compound & functional & remark & amorphous limit of thermal conductivity (Cahill–Pohl) at 300 K [W/mK] & Cahill-Pohl lower limit to the thermal conductivity at high T [W/mK] & longitudinal acoustic velocity [km s⁻¹] & transverse sound speed c$_{T}$ [km s⁻¹] \\
\hline
amorphous 83.5In$_{2}$O$_{3}$·16.5ZnO & r²SCAN+rVV10 & a learned potential made the glass & 0.89 & 0.98 & 4.98 & 2.45 \\
amorphous Si$_{55}$N$_{8}$H$_{37}$ (ρ = 1.890 g/cm³) & r²SCAN+rVV10 & a learned potential made the glass & 1.0 & 1.2 & 6.15 & 3.53 \\
amorphous 65SiO$_{2}$·35GeO$_{2}$ & r²SCAN+rVV10 & a learned potential made the glass & 0.91 & 1.0 & 5.05 & 3.05 \\
amorphous Zn50Si30W20 oxide & r²SCAN+rVV10 & a learned potential made the glass & 0.76 & 0.82 & 3.99 & 2.21 \\
amorphous Si$_{0.8}$Al$_{0.2}$O$_{0.271}$N$_{1.086}$ & r²SCAN+rVV10 & a learned potential made the glass & 1.5 & 2.2 & 9.31 & 5.34 \\
amorphous Hf84Ti16 oxide & r²SCAN+rVV10 & a learned potential made the glass & 0.96 & 1.1 & 4.98 & 2.56 \\
amorphous 49.7TiO$_{2}$-37.3SiO$_{2}$-13Ta$_{2}$O$_{5}$ (mol%) & r²SCAN+rVV10 & a learned potential made the glass & 0.92 & 1.0 & 4.71 & 2.77 \\
amorphous Si71Al23B6 oxide & r²SCAN+rVV10 & a learned potential made the glass & 1.1 & 1.2 & 5.94 & 3.59 \\
amorphous 39.9In$_{2}$O$_{3}$·60.1ZnO & r²SCAN+rVV10 & a learned potential made the glass & 0.88 & 0.98 & 4.91 & 2.40 \\
amorphous 32.9In$_{2}$O$_{3}$-37.8ZnO-22.4WO$_{3}$-7Ga$_{2}$O$_{3}$ (mol%) & r²SCAN+rVV10 & a learned potential made the glass & 0.82 & 0.90 & 4.52 & 2.21 \\
amorphous Zr48Si26Hf17La9 oxide & r²SCAN+rVV10 & a learned potential made the glass & 0.99 & 1.1 & 5.35 & 2.86 \\
amorphous In66Sn23Al11 oxide & r²SCAN+rVV10 & a learned potential made the glass & 0.93 & 1.0 & 5.19 & 2.61 \\
amorphous 68.2HfO$_{2}$-17.6Ta$_{2}$O$_{5}$-14.1SiO$_{2}$ (mol%) & r²SCAN+rVV10 & a learned potential made the glass & 0.84 & 0.92 & 4.35 & 2.40 \\
amorphous In19Sb19Ge13Se49 & r²SCAN+rVV10 & a learned potential made the glass; its conductivities tend to be high & 0.32 & 0.33 & 2.63 & 1.44 \\
amorphous As14Te54S32 & r²SCAN+rVV10 & a learned potential made the glass; its conductivities tend to be high & 0.26 & 0.27 & 2.30 & 1.24 \\
amorphous As$_{18}$P$_{9}$Te$_{21}$Se$_{52}$ & r²SCAN+rVV10 & a learned potential made the glass; its conductivities tend to be high & 0.26 & 0.27 & 2.23 & 1.22 \\
amorphous Si63Ba37 oxynitride with 51% N & r²SCAN+rVV10 & a learned potential made the glass & 0.85 & 0.94 & 5.05 & 2.71 \\
amorphous 37.9Al$_{2}$O$_{3}$-55.2GeO$_{2}$-6.9SiO$_{2}$ (mol%) & r²SCAN+rVV10 & a learned potential made the glass & 1.1 & 1.3 & 5.96 & 3.35 \\
amorphous 57TiO$_{2}$·43TeO$_{2}$ & r²SCAN+rVV10 & a learned potential made the glass & 0.84 & 0.92 & 4.35 & 2.48 \\
amorphous Ge$_{9}$Sb$_{17}$Te$_{10}$Se$_{64}$ & r²SCAN+rVV10 & a learned potential made the glass; its conductivities tend to be high & 0.26 & 0.26 & 2.25 & 1.22 \\
amorphous 53ZnO·47SnO$_{2}$ & r²SCAN+rVV10 & a learned potential made the glass & 0.98 & 1.1 & 5.27 & 2.67 \\
amorphous Si$_{43}$N$_{31}$H$_{26}$ (ρ = 2.495 g/cm³) & r²SCAN+rVV10 & a learned potential made the glass & 1.5 & 2.0 & 8.37 & 4.79 \\
amorphous Si$_{0.72}$Ca$_{0.17}$Y$_{0.11}$O$_{0.906}$N$_{0.579}$ & r²SCAN+rVV10 & a learned potential made the glass & 1.2 & 1.5 & 6.94 & 3.90 \\
amorphous 90SiO$_{2}$·10ZrO$_{2}$ & r²SCAN+rVV10 & a learned potential made the glass; the cells have voids & 0.99 & 1.1 & 5.51 & 3.38 \\
amorphous Ge$_{12}$Sb$_{19}$Te$_{38}$Se$_{31}$ & r²SCAN+rVV10 & a learned potential made the glass; its conductivities tend to be high & 0.24 & 0.24 & 2.13 & 1.15 \\
amorphous HfTiO4 & r²SCAN+rVV10 & a learned potential made the glass & 1.0 & 1.2 & 5.32 & 2.86 \\
amorphous 75SiO$_{2}$-25CaO (mol%) & r²SCAN+rVV10 & a learned potential made the glass & 1.0 & 1.2 & 5.81 & 3.34 \\
amorphous 71.2HfO$_{2}$-24.1ZrO$_{2}$-4.7Al$_{2}$O$_{3}$ (mol%) & r²SCAN+rVV10 & a learned potential made the glass & 0.95 & 1.1 & 4.96 & 2.64 \\
amorphous Si$_{0.83}$Mg$_{0.17}$O$_{0.452}$N$_{0.918}$ & r²SCAN+rVV10 & a learned potential made the glass & 1.5 & 2.0 & 8.69 & 4.99 \\
amorphous 61.3ZrO$_{2}$-31.2MgO-7.5La$_{2}$O$_{3}$ (mol%) & r²SCAN+rVV10 & a learned potential made the glass & 1.1 & 1.2 & 5.94 & 3.14 \\
amorphous Ge$_{29}$Sb$_{20}$Te$_{51}$ & r²SCAN+rVV10 & a learned potential made the glass; its conductivities tend to be high & 0.27 & 0.27 & 2.41 & 1.30 \\
amorphous In38Sn36Zn26 oxide & r²SCAN+rVV10 & a learned potential made the glass & 0.92 & 1.0 & 5.02 & 2.53 \\